Q: What does DFT-PBEsol give for 2H-SiC [P6_3mc, hexagonal]?
A: The relative energy vs. the P3m1 polymorph is 2.12 meV/atom.

Q: What does PBE+D3(BJ) give for 15R-ZnS [R3m, rhombohedral] (remark: doubtful: it includes the strain energy of another functional's geometry)?
A: The relative energy vs. the P3m1 polymorph is 0.49 meV/atom.

Q: What does MS2 give for SnSi2 [I4/mmm, tetragonal] (remark: doubtful: it includes the strain energy of another functional's geometry)?
A: The relative energy vs. the P3m1 polymorph is 323.2 meV/atom.